First-principles data

## ordered CdSiP1.5Sb0.5 (C2), lattice parameters set to Cd2Si2P3As values
evGW0@r2SCAN results
calculated smallest direct gap: 1.297 eV

## SrZrAs2O8 (C2/m)
revPBE0 results
calculated smallest direct gap: 6.231 eV

## SrInGaSnO6 (R3)
HSE06 results
calculated smallest direct gap: 3.522 eV
direction-averaged hole mass m_h (harmonic mean): 2.322 m_e

## ordered Cd0.875Hg0.125Se (P3m1)
DD-PBE0 results
calculated smallest direct gap: 1.041 eV

## Sn2Zn2SSe3 (R3m)
GW (G₀W₀@r2SCAN) results
calculated smallest direct gap: 1.461 eV

## ordered AlP0.25As0.5Sb0.25 (P-4m2), lattice parameters set to Ga4PAs2Sb values
HSE06 results
calculated smallest direct gap: 1.659 eV

## LiCu3O2 (P2)
HSE06 results
calculated smallest direct gap: 2.581 eV

## C2H6Zn (P2_1/c), pressure: 0.5 GPa
HSE06+D3 results
calculated smallest direct gap: 5.739 eV

## PbSi5 (C2/m)
ωB97X results
calculated smallest direct gap: 5.032 eV

## ordered GeS0.25Se0.25Te0.5 (R3m)
HSE06 results
calculated smallest direct gap: 1.030 eV

## InSiTe3 (P-31m), (0001) biaxial strain, ε = +0.8%
HSE06+D3 results
calculated smallest direct gap: 1.318 eV
E(ε) − E(0): 1.211 meV/atom
mean in-plane stress (negative in compression): 0.762 GPa

## YInSc2Al2N6 (Cm), [001], [010] shear strain component = +1.5%
HSE06 results
calculated smallest direct gap: 2.615 eV

## Pb7S2Se2Te3 (R-3m)
LDA results
calculated smallest direct gap: 0.463 eV

## YAl3N4 (I-42m)
DD-r2SCANH+SOC results
calculated smallest direct gap: 4.877 eV

## InAl3Ga3P4Sb3 (Cm), +3% (001) biaxial strain, out-of-plane dimension fixed
DSH results
calculated smallest direct gap: 0.962 eV

## ordered PbGeS1.5Se0.5 (R-3m), lattice parameters set to Pb2Sn2S3Se values
PBEsol results
calculated smallest direct gap: 0.239 eV

## Pb2Hg2ZnS5 (I-4m2), lattice parameters set to Cd2Hg2ZnS5 values
PBE0 results
calculated smallest direct gap: 2.263 eV

## CaZn3S4 (Amm2)
HSE06 results
calculated smallest direct gap: 3.112 eV

## MgCd4S2Se3 (Imm2), +3% biaxial strain in the (001) plane, other dimensions held
r2SCAN0 results
remark: doubtful: the k-mesh, or the interpolation on it, may be too coarse
calculated smallest direct gap: 2.712 eV

## MgLuAlO4 (Imma), uniaxial strain ε = +2% along [010]
HSE06 results
calculated smallest direct gap: 4.929 eV

## RbAgO2 (Pmmm)
r2SCAN0 results
calculated smallest direct gap: 3.790 eV

## NaAlS2 (P-3m1)
WC results
calculated smallest direct gap: 3.164 eV

## CuCdScS3 (Cm)
HISS results
calculated smallest direct gap: 3.062 eV

## ordered Zn0.2Cd0.8S0.2Se0.8 (Imm2), [100], [010] shear strain component = +4.5%
HSE06 results
calculated smallest direct gap: 1.577 eV
E(ε) − E(0): 1.940 meV/atom
σ_shear: 0.512 GPa

## YSc2AlN4 (R-3m), (10-10) biaxial strain, ε = -0.8%
HSE06 results
calculated smallest direct gap: 2.307 eV
E(ε) − E(0): 2.019 meV/atom
mean in-plane stress (negative in compression): -3.626 GPa

## TeS (P1)
HISS results
calculated smallest direct gap: 1.665 eV

## ordered CaS0.25Se0.5Te0.25 (P-4m2)
PBEsol results
calculated smallest direct gap: 2.724 eV

## Ba2SCl2 (P-3m1)
LDA results
calculated smallest direct gap: 3.251 eV

## CsNaSe (P-6m2)
WC results
calculated smallest direct gap: 1.652 eV

## rock-salt CdS (Fm-3m), -1% biaxial strain in the (110) plane
rVV10 results
remark: doubtful: the gap is so narrow that the bands may be crossed or inverted
calculated smallest direct gap: 1.364 eV
expt.: unstrained CdS (wurtzite, P63mc): band gap = 2.42 eV (at Γ)

## Fr2Na3I2Br3 (C2/m)
DD-PBE0 results
calculated smallest direct gap: 5.992 eV

## SrCaAuSb (F-43m), uniaxial strain ε = -0.75% along [100]
LDA results
calculated smallest direct gap: 0.446 eV